DFT results

r2SCAN+SOC gives Ti3Pd4Sb4 in I-42m (remark: The undoped crystal's own electrons and holes change the coefficient by 10 μV/K or more up to 10¹⁸ per cm³ at 600 K and up to 10¹⁹ at 900 K, and the second set's often at heavier doping and lower temperature too. Those values hang on the gap, and on giving electrons and holes the same relaxation time) a carrier concentration n = p in the undoped material at 600 K of 3.6e+17 cm^-3 and a carrier concentration n = p in the undoped material at 900 K of 8.3e+18 cm^-3.